Simulation summary

Task: estimate the RPBE result for substitutional Cl on Si sites at the Σ11 (113)[1-10] symmetric tilt grain boundary of fluorite-type CoSi2 (A = 0.94 nm² per solute) (remark: not checked against measurements).
Answer: E_seg at the most stable segregation site, relative to a substitutional site in bulk CoSi2 (negative if bound) -1.12 eV